Computed values

compound; space group; system; method; remark; result
monoclinic ordered Hf0.5Zr0.25Ti0.25S2; P2/m, no. 10; sheet, 3 layers; PBE+D3(BJ); -; theoretical Eg (direct) 0.557 eV
tetragonal HgZn2Sn3P6; P-4m2, no. 115; point defect In_Sn (site 2 of 2), 1 in 6; revPBE; doubtful; "total spin moment ms of the cell 0.407 Bohr magnetons; maximum atom-resolved spin moment 0.032 Bohr magnetons"
monoclinic ordered Sn0.5Ge0.5Se; P21/m, no. 11; sheet, 2 layers; HSE06@PBE; -; IP 4.95 eV
CaZn2Sb2; P-3m1; -; DFT (PBE); -; electronic density of states near the Fermi level (within about 0.4 eV) 0.064 states/eV per atom
(11-20)-oriented hexagonal MgTiB4 surface; P6/mmm, no. 191; 9.0 Å film; PET-MAD-S 1.6 (machine-learned potential); -; γ_surf 3.24 J m-2
orthorhombic Ta3Nb4W; Pmmm, no. 47; -; optB88-vdW; -; formation energy per atom -0.01 eV atom⁻¹
AuCuSn2; -; (10-10) film, about 7 Å thick; revPBE; -; electronic density of states near the Fermi level (within about 0.2 eV) 0.527 states/eV per atom
SnGeN2; Ima2; (010) surface, 11.7 Å film; DFT (PBE); -; electron affinity (EA) 3.79 eV
SiGe; I212121; Sb substituting for Si (site 2 of 2), 1 in 16; WC; doubtful: it includes the strain energy of another functional's geometry; substitution energy E_sub 0.96 eV
MgZnSe2; P3m1; -; PET-OMAD-S (machine-learned potential); -; "arithmetic mean of the Voigt and Reuss shear moduli 17.71 GPa; isotropic Young's modulus in the Voigt–Reuss–Hill (VRH) scheme 47.82 GPa; stiffness matrix element C11 78.50 GPa; stiffness matrix element C12 43.63 GPa; stiffness matrix element C13 35.54 GPa; stiffness matrix element C33 92.75 GPa"
cubic potassium hydride (KH); Fm-3m, no. 225; (001) facet, 16.8 Å film; DFT (PBEsol); doubtful; shortest interatomic contact 2.777 Å
monoclinic MgPb3I8; P2/m, no. 10; point defect V_Pb^{0} (site 2 of 2), 24-atom cell, from the pure elements; rSCAN; doubtful: it includes the strain energy of another functional's geometry; ΔEf 3.58 eV